{"compound": "Ca₂AuZn₃", "space_group": "R3̄m", "method": "SG4", "formation energy [eV per atom]": -0.38}
{"compound": "Mo₂RuAl₃", "space_group": "P6₃/mmc", "method": "revTPSS", "density of states within about 0.4 eV of the Fermi level [states/eV per atom]": 0.545}